Q: What does r2SCAN meta-GGA give for orthorhombic Ge2 Ir1 Y1(001) (Immm) (top layer 2 Y, then 2 Ge and, on the other side, top layer 2 Ge, then 2 Ir)?
A: The average surface energy is 1.36 J m-2 and the average tensile surface stress (τ11 + τ22)/2 is 0.0 N/m.

Task: estimate the r2SCAN+U result for monoclinic O5 V3(001) (P2/c) (top layer half a layer of O, then 2 O and 2 V and, on the other side, top layer half a layer of O, then 2 O, 2 V, 2 O, 2 V, 2 O, 2 V, 2 O, 2 O, 2 O, 2 V and 2 O).
Answer: average surface energy 1.23 J m-2 and average tensile surface stress (τ11 + τ22)/2 0.0 N/m

Q: What does r2SCAN meta-GGA give for hexagonal Ga1 Sn3 Zr5(0001) (P63/mcm) (top layer Zr3Sn3, then Zr2Ga and, on the other side, top layer Zr2Ga, then Zr3Sn3)?
A: The average surface energy is 1.73 J m-2 and the average tensile surface stress (τ11 + τ22)/2 is 1.5 N/m.

Q: What does r2SCAN meta-GGA give for the (103) surface of CaAu4Al8Si (P4mm) (ending in Al over Al and Si and, on the other side, ending in Al over Al and Au)?
A: The average surface energy is 1.12 J m-2 and the average tensile surface stress (τ11 + τ22)/2 is 0.1 N/m.

Q: What does r2SCAN meta-GGA give for the (11-20) surface of Zr6CuAs2 (P-62m) (ending in Zr over 2 Zr and, on the other side, ending in 2 Zr over CuAs2)?
A: The average surface energy is 1.75 J m-2 and the average tensile surface stress (τ11 + τ22)/2 is 2.0 N/m.

Q: What does r2SCAN meta-GGA give for tetragonal Ir1 P1 Pr1(101) (I41md) (top layer Pr, then Ir and, on the other side, top layer Pr, then P)?
A: The average surface energy is 1.33 J m-2 and the average tensile surface stress (τ11 + τ22)/2 is 1.2 N/m.

Q: What does r2SCAN meta-GGA give for the (100) surface of ScZrAl2 (P4/mmm) (ending in ScZr over 2 Al and, on the other side, ending in 2 Al over ScZr)?
A: The average surface energy is 1.78 J m-2 and the average tensile surface stress (τ11 + τ22)/2 is 1.2 N/m.

Q: What does r2SCAN meta-GGA give for the (111) surface of Co2MnGe (Fm-3m) (ending in Co over Ge and, on the other side, ending in Mn over Co)?
A: The average surface energy is 2.38 J m-2 and the average tensile surface stress (τ11 + τ22)/2 is 1.3 N/m.

Task: estimate the r2SCAN meta-GGA result for the (01-12) surface of Ca2Pd3Ge (R-3m) (ending in Ca over 2 Pd and, on the other side, ending in PdGe over Ca).
Answer: average surface energy 1.06 J m-2 and average tensile surface stress (τ11 + τ22)/2 1.7 N/m

Task: estimate the r2SCAN meta-GGA result for monoclinic C4 Hf1 Ta5(001) (C2/m) (top layer Ta, then C and Ta and, on the other side, top layer Ta, then Ta and C).
Answer: average surface energy 3.28 J m-2 and average tensile surface stress (τ11 + τ22)/2 1.6 N/m

Q: What does r2SCAN meta-GGA give for orthorhombic Sr2Si(101) (Pnma) (top layer Sr, then Si and, on the other side, top layer Sr, then SrSi)?
A: The average surface energy is 0.74 J m-2 and the average tensile surface stress (τ11 + τ22)/2 is 0.5 N/m.

Task: estimate the r2SCAN meta-GGA result for trigonal C2 Ga2 Mn1 Mo3(0001) (P3m1) (top layer Mn, then C and, on the other side, top layer Ga, then Mo, C, Mo, Ga and Mo).
Answer: average surface energy 1.86 J m-2 and average tensile surface stress (τ11 + τ22)/2 1.2 N/m

Task: estimate the r2SCAN meta-GGA result for the (001) surface of W2MoCoB3 (Cmcm) (ending in MoB over WB and, on the other side, ending in WB over Co).
Answer: average surface energy 3.73 J m-2 and average tensile surface stress (τ11 + τ22)/2 2.7 N/m

Q: What does r2SCAN meta-GGA give for trigonal Au4 Bi1 La2 Sn1(10-10) (P-3m1) (top layer LaAu2, then LaAu2 and, on the other side, top layer SnBi, then LaAu2)?
A: The average surface energy is 0.90 J m-2 and the average tensile surface stress (τ11 + τ22)/2 is 1.9 N/m.

Task: estimate the r2SCAN meta-GGA result for tetragonal Ge1 Mo1 O4(101) (I41md) (top layer O, then MoO2 and, on the other side, top layer Ge, then O).
Answer: average surface energy 0.92 J m-2 and average tensile surface stress (τ11 + τ22)/2 1.1 N/m

Task: estimate the r2SCAN meta-GGA result for hexagonal P1 Sn2 Ti6(0001) (P-62m) (top layer Ti3P, then Ti3Sn2 and, on the other side, top layer Ti3Sn2, then Ti3P).
Answer: average surface energy 2.03 J m-2 and average tensile surface stress (τ11 + τ22)/2 0.6 N/m

Task: estimate the r2SCAN+rVV10 result for tetragonal Bi1 La2(101) (I4/mmm) (top layer Bi, then La and, on the other side, top layer La, then La and La).
Answer: average surface energy 1.01 J m-2 and average tensile surface stress (τ11 + τ22)/2 1.2 N/m

Task: estimate the r2SCAN+rVV10 result for the (10-11) surface of Eu3As2S8 (R-3c) (ending in Eu over S and, on the other side, ending in S over As).
Answer: average surface energy 0.43 J m-2 and average tensile surface stress (τ11 + τ22)/2 0.7 N/m

Task: estimate the r2SCAN+rVV10 result for tetragonal Al1 Cu2 Ga1 Te4(103) (I-42m) (top layer half a layer of Cu, then Te and Ga and, on the other side, top layer half a layer of Cu, then Te and Al).
Answer: average surface energy 0.57 J m-2 and average tensile surface stress (τ11 + τ22)/2 0.2 N/m

Task: estimate the r2SCAN meta-GGA result for the (10-11) surface of Y2Ru3Ir (P63/mmc) (ending in Ir over YRu and, on the other side, ending in YRu over Y).
Answer: average surface energy 2.11 J m-2 and average tensile surface stress (τ11 + τ22)/2 2.6 N/m

Q: What does r2SCAN+U give for triclinic O5 P1 Sn1 V1(001) (P-1) (top layer half a layer of SnO, then SnO and, on the other side, top layer half a layer of SnO, then O)?
A: The average surface energy is 0.62 J m-2, the depth of empty surface states below the conduction band minimum is 0.14 eV and the average tensile surface stress (τ11 + τ22)/2 is 0.3 N/m.

Q: What does r2SCAN meta-GGA give for the (001) surface of Nb5Ge3 (I4/mcm) (ending in NbGe2 over 2 Nb and, on the other side, ending in 2 Nb over Ge)?
A: The average surface energy is 2.58 J m-2 and the average tensile surface stress (τ11 + τ22)/2 is 1.9 N/m.

Q: What does r2SCAN+rVV10 give for stannite Cu2CdSiTe4(110) (I-42m) (top layer Te, then 2 Cu and, on the other side, top layer CdSiTe2, then Te)?
A: The average surface energy is 0.60 J m-2 and the average tensile surface stress (τ11 + τ22)/2 is 0.6 N/m.

Q: What does r2SCAN+rVV10 give for orthorhombic F3 In1 Zn1(041) (Cmcm) (top layer In, then F, F and Zn and, on the other side, top layer F, then In, Zn, F and F)?
A: The average surface energy is 0.33 J m-2 and the average tensile surface stress (τ11 + τ22)/2 is -0.1 N/m.